First-principles data

We ran LDA on the (110) surface of Hg2SeTe (Pmc21) (11.6 Å film) (remark: doubtful: it includes the strain energy of another functional's geometry) and found that its surface energy is 0.22 J/m2.
We ran PBEsol on the point defect V_Si[0] (10-fold site) in CoIrSi₄ (#166) (24 atoms per supercell, pure elements as reference) and found that its defect formation energy is 2.64 eV.
When the point defect Cd_Au[0] in CdAu (#166) (in the gold-rich limit, using a cell of 32 atoms) is calculated with WC (remark: doubtful: it includes the strain energy of another functional's geometry), the defect formation energy is 0.30 eV.
When ordered AlP₀.₅As₀.₅ (#160) is calculated with AM05 (remark: doubtful: it includes the strain energy of another functional's geometry), the energy of formation is -0.46 eV/atom.
When ordered In₀.₇₅Ga₀.₂₅S (#6) is calculated with PET-OMat-S+D3(BJ) (machine-learned potential), the bulk modulus is 32 GPa.
When the (100) surface plane of ZnCd₂S₃ (#5) (12.0 Å thin film) is calculated with revPBE (remark: doubtful: it includes the strain energy of another functional's geometry), the surface energy is 0.36 J/m2.
When the (110) surface of eta-AuSn4 (Ccce) (8.5 Å film) is calculated with PBEsol, the work function is 4.15 eV.
We ran revPBE on the point defect Oᵢ[0] in Ti₃Se₂O₄ (#5) (27 atoms per supercell, pure elements as reference) (remark: doubtful: it includes the strain energy of another functional's geometry) and found that its defect formation energy is -2.70 eV.
When Sr2ZrTiO6 (I4/m) is calculated with PBEsol+U (remark: doubtful: it includes the strain energy of another functional's geometry), the energy of mixing from SrTiO3 and SrZrO3 in the I4/mcm structure is 3.036 meV/atom.
When the point defect Oᵢ[0] in ordered In₀.₅Ga₀.₅N (#156) (36-atom simulation cell) is calculated with PBEsol, the largest shift of a host atom is 0.605 Å.
When the point defect In_Al[0] in ordered In₀.₂₅Ga₀.₂₅Al₀.₅N (#111) (32 atoms per supercell, pure elements as reference) is calculated with r²SCAN, the defect formation energy is 3.22 eV.
When a sheet of 3R-MoS2 (R3m) (3 layers) is calculated with HSE06, the computed band gap is 1.54 eV.
When the (001) surface plane of NaCl-type tin monoselenide (12.0 Å thin film) is calculated with PBEsol (remark: doubtful: it includes the strain energy of another functional's geometry), the surface energy is 0.19 J/m2.
We ran TPSS on a neutral W vacancy in NbW2 (I4/mmm) (27-atom cell) and found that its density of states within about 0.4 eV of the Fermi level is 0.577 states/eV per atom.
When the (010) surface of RbTlTe (Pnma) (10.2 Å film) is calculated with r²SCAN+D3(BJ), the computed band gap is 1.60 eV.
We ran r²SCAN on the (100) surface of TaW (Cmmm) (6.4 Å film) and found that its work function is 4.00 eV.